Within binary-encounter-Bethe (BEB) theory on Hartree-Fock orbitals with an ωB97M-V threshold, gaseous AlMe(OH) (name: hydroxo(methyl)aluminium) (remark: not checked against measurements) is found to have a σ_ion (total, electron impact, 8 eV) of 0.139 Å², a σ_ion (total, electron impact, 10 eV) of 0.547 Å², a σ_ion (total, electron impact, 12 eV) of 0.914 Å², a σ_ion (total, electron impact, 15 eV) of 1.70 Å², a σ_ion (total, electron impact, 20 eV) of 3.52 Å² and a σ_ion (total, electron impact, 30 eV) of 5.92 Å². Within binary-encounter-Bethe (BEB) theory on Hartree-Fock orbitals with an ωB97M-V threshold, gaseous SiMe2(OtBu) (name: (tert-butoxo)dimethylsilicon) (remark: not checked against measurements) is found to have a σ_ion (total, electron impact, 8 eV) of 0.228 Å², a σ_ion (total, electron impact, 10 eV) of 0.615 Å², a σ_ion (total, electron impact, 12 eV) of 1.00 Å², a σ_ion (total, electron impact, 15 eV) of 2.35 Å², a σ_ion (total, electron impact, 20 eV) of 6.89 Å² and a σ_ion (total, electron impact, 30 eV) of 13.7 Å². gaseous Mo(EtCp)(CO)2 (name: dicarbonyl(ethylcyclopentadienyl)molybdenum) was studied in binary-encounter-Bethe (BEB) theory on Hartree-Fock orbitals with an ωB97M-V threshold (remark: not checked against measurements; its ionization threshold is unsure; Hartree-Fock's electronic state may differ from DFT's), where its σ_ion (total, electron impact, 8 eV) equals 0.132 Å², its σ_ion (total, electron impact, 10 eV) equals 0.984 Å², its σ_ion (total, electron impact, 12 eV) equals 2.38 Å², its σ_ion (total, electron impact, 15 eV) equals 4.49 Å², its σ_ion (total, electron impact, 20 eV) equals 9.39 Å² and its σ_ion (total, electron impact, 30 eV) equals 17.3 Å². Within binary-encounter-Bethe (BEB) theory on Hartree-Fock orbitals with an ωB97M-V threshold, gaseous Zr(NEtMe) (name: (ethylmethylamido)zirconium) (remark: not checked against measurements; Hartree-Fock's electronic state may differ from DFT's; a ground state's spin is unsure) is found to have a σ_ion (total, electron impact, 8 eV) of 1.46 Å², a σ_ion (total, electron impact, 10 eV) of 2.85 Å², a σ_ion (total, electron impact, 12 eV) of 4.19 Å², a σ_ion (total, electron impact, 15 eV) of 5.96 Å², a σ_ion (total, electron impact, 20 eV) of 9.10 Å² and a σ_ion (total, electron impact, 30 eV) of 13.2 Å². gaseous Sb(SH) (name: (sulfanyl)antimony) was studied in binary-encounter-Bethe (BEB) theory on Hartree-Fock orbitals with an ωB97M-V threshold (remark: not checked against measurements), where its σ_ion (total, electron impact, 8 eV) equals 0.0135 Å², its σ_ion (total, electron impact, 10 eV) equals 0.516 Å², its σ_ion (total, electron impact, 12 eV) equals 1.49 Å², its σ_ion (total, electron impact, 15 eV) equals 3.14 Å², its σ_ion (total, electron impact, 20 eV) equals 5.41 Å² and its σ_ion (total, electron impact, 30 eV) equals 7.91 Å². gaseous LuBr2 (name: lutetium dibromide) was studied in binary-encounter-Bethe (BEB) theory on Hartree-Fock orbitals with an ωB97M-V threshold (remark: not checked against measurements; Hartree-Fock's electronic state may differ from DFT's), where its σ_ion (total, electron impact, 8 eV) equals 0.178 Å², its σ_ion (total, electron impact, 10 eV) equals 0.535 Å², its σ_ion (total, electron impact, 12 eV) equals 1.12 Å², its σ_ion (total, electron impact, 15 eV) equals 3.44 Å², its σ_ion (total, electron impact, 20 eV) equals 6.55 Å² and its σ_ion (total, electron impact, 30 eV) equals 9.88 Å². Within binary-encounter-Bethe (BEB) theory on Hartree-Fock orbitals with an ωB97M-V threshold, gaseous Co(CO)2(NO)(OH2) (name: aquadicarbonyl(nitrosyl)cobalt) (remark: not checked against measurements; its ionization threshold is unsure; Hartree-Fock's electronic state may differ from DFT's; spin-contaminated) is found to have a σ_ion (total, electron impact, 8 eV) of 0.00793 Å², a σ_ion (total, electron impact, 10 eV) of 0.238 Å², a σ_ion (total, electron impact, 12 eV) of 0.581 Å², a σ_ion (total, electron impact, 15 eV) of 1.13 Å², a σ_ion (total, electron impact, 20 eV) of 2.62 Å² and a σ_ion (total, electron impact, 30 eV) of 6.29 Å². gaseous SnCp2 (name: bis(cyclopentadienyl)tin) was studied in binary-encounter-Bethe (BEB) theory on Hartree-Fock orbitals with an ωB97M-V threshold (remark: not checked against measurements), where its σ_ion (total, electron impact, 8 eV) equals 0.0272 Å², its σ_ion (total, electron impact, 10 eV) equals 1.41 Å², its σ_ion (total, electron impact, 12 eV) equals 3.52 Å², its σ_ion (total, electron impact, 15 eV) equals 6.34 Å², its σ_ion (total, electron impact, 20 eV) equals 11.7 Å² and its σ_ion (total, electron impact, 30 eV) equals 19.6 Å². Within binary-encounter-Bethe (BEB) theory on Hartree-Fock orbitals with an ωB97M-V threshold, gaseous P(OEt) (name: ethoxophosphorus) (remark: not checked against measurements) is found to have a σ_ion (total, electron impact, 8 eV) of 0.000259 Å², a σ_ion (total, electron impact, 10 eV) of 0.308 Å², a σ_ion (total, electron impact, 12 eV) of 0.740 Å², a σ_ion (total, electron impact, 15 eV) of 1.59 Å², a σ_ion (total, electron impact, 20 eV) of 3.63 Å² and a σ_ion (total, electron impact, 30 eV) of 6.79 Å². Within binary-encounter-Bethe (BEB) theory on Hartree-Fock orbitals with an ωB97M-V threshold, gaseous SiBr(NMe2)2 (name: bromobis(dimethylamido)silicon) (remark: not checked against measurements) is found to have a σ_ion (total, electron impact, 8 eV) of 0.155 Å², a σ_ion (total, electron impact, 10 eV) of 0.514 Å², a σ_ion (total, electron impact, 12 eV) of 1.43 Å², a σ_ion (total, electron impact, 15 eV) of 3.54 Å², a σ_ion (total, electron impact, 20 eV) of 8.29 Å² and a σ_ion (total, electron impact, 30 eV) of 15.3 Å². Within binary-encounter-Bethe (BEB) theory on Hartree-Fock orbitals with an ωB97M-V threshold, gaseous Mo(C2H4)(CO)5 (name: pentacarbonyl(ethylene)molybdenum) (remark: not checked against measurements; Hartree-Fock's electronic state may differ from DFT's) is found to have a σ_ion (total, electron impact, 8 eV) of 0.0383 Å², a σ_ion (total, electron impact, 10 eV) of 0.825 Å², a σ_ion (total, electron impact, 12 eV) of 1.82 Å², a σ_ion (total, electron impact, 15 eV) of 3.33 Å², a σ_ion (total, electron impact, 20 eV) of 6.70 Å² and a σ_ion (total, electron impact, 30 eV) of 13.7 Å². gaseous HfI2 (name: hafnium diiodide) was studied in binary-encounter-Bethe (BEB) theory on Hartree-Fock orbitals with an ωB97M-V threshold (remark: not checked against measurements; Hartree-Fock's electronic state may differ from DFT's; spin-contaminated), where its σ_ion (total, electron impact, 8 eV) equals 0.0358 Å², its σ_ion (total, electron impact, 10 eV) equals 0.607 Å², its σ_ion (total, electron impact, 12 eV) equals 2.31 Å², its σ_ion (total, electron impact, 15 eV) equals 5.63 Å², its σ_ion (total, electron impact, 20 eV) equals 9.66 Å² and its σ_ion (total, electron impact, 30 eV) equals 13.7 Å². Within binary-encounter-Bethe (BEB) theory on Hartree-Fock orbitals with an ωB97M-V threshold, gaseous Cu(OH)(Me-amd) (name: (N,N'-dimethylacetamidinato)(hydroxo)copper) (remark: not checked against measurements; Hartree-Fock's electronic state may differ from DFT's) is found to have a σ_ion (total, electron impact, 8 eV) of 0.0527 Å², a σ_ion (total, electron impact, 10 eV) of 0.440 Å², a σ_ion (total, electron impact, 12 eV) of 0.853 Å², a σ_ion (total, electron impact, 15 eV) of 2.14 Å², a σ_ion (total, electron impact, 20 eV) of 5.40 Å² and a σ_ion (total, electron impact, 30 eV) of 10.8 Å². gaseous Mo(CO)4(SMe2) (name: tetracarbonyl(dimethyl sulfide)molybdenum) was studied in binary-encounter-Bethe (BEB) theory on Hartree-Fock orbitals with an ωB97M-V threshold (remark: not checked against measurements; Hartree-Fock's electronic state may differ from DFT's), where its σ_ion (total, electron impact, 8 eV) equals 0.139 Å², its σ_ion (total, electron impact, 10 eV) equals 1.17 Å², its σ_ion (total, electron impact, 12 eV) equals 2.34 Å², its σ_ion (total, electron impact, 15 eV) equals 4.09 Å², its σ_ion (total, electron impact, 20 eV) equals 8.28 Å² and its σ_ion (total, electron impact, 30 eV) equals 15.9 Å². gaseous Zr(NEt2)2 (name: bis(diethylamido)zirconium) was studied in binary-encounter-Bethe (BEB) theory on Hartree-Fock orbitals with an ωB97M-V threshold (remark: not checked against measurements; its ionization threshold is unsure; Hartree-Fock's electronic state may differ from DFT's; a ground state's spin is unsure; spin-contaminated), where its σ_ion (total, electron impact, 8 eV) equals 1.24 Å², its σ_ion (total, electron impact, 10 eV) equals 2.40 Å², its σ_ion (total, electron impact, 12 eV) equals 3.73 Å², its σ_ion (total, electron impact, 15 eV) equals 6.40 Å², its σ_ion (total, electron impact, 20 eV) equals 12.7 Å² and its σ_ion (total, electron impact, 30 eV) equals 22.0 Å². Within binary-encounter-Bethe (BEB) theory on Hartree-Fock orbitals with an ωB97M-V threshold, gaseous Ti(OH)3 (name: trihydroxotitanium) (remark: not checked against measurements; Hartree-Fock's electronic state may differ from DFT's) is found to have a σ_ion (total, electron impact, 8 eV) of 0.0118 Å², a σ_ion (total, electron impact, 10 eV) of 0.124 Å², a σ_ion (total, electron impact, 12 eV) of 0.231 Å², a σ_ion (total, electron impact, 15 eV) of 0.822 Å², a σ_ion (total, electron impact, 20 eV) of 2.46 Å² and a σ_ion (total, electron impact, 30 eV) of 5.10 Å².